Simulation summary

Within RPBE ΔSCF on r²SCAN+rVV10 geometries, a surface Ru atom (bonded to 9 Ru, and to 2 C of the adsorbate; 0.1 Å above the adsorbate-free surface's top heavy atom; one of 2 alike) beside intact adsorbed 3-hexyne on adsorbate-free Ru (0001) facet (0.99 nm⁻² coverage) (remark: its lab check passed, but had no case like this) is found to have a Ru 3d5/2 core-level binding energy relative to EF (calibrated against one experimental peak) of 279.84 eV and a Ru 3d5/2 binding energy shift relative to the substrate peak of -0.16 eV.